Simulation summary

## ordered Si₀.₅Sn₀.₅ (space group I-4)
GGA-PBEsol results
elastic constant C13: 44.05 GPa
elastic constant C33: 100.9 GPa
elastic constant C44: 47.22 GPa
Poisson's ratio (Hill average): 0.247
Vickers hardness (empirical estimate): 5.773 GPa
longitudinal speed of sound in a polycrystal: 4.975 km/s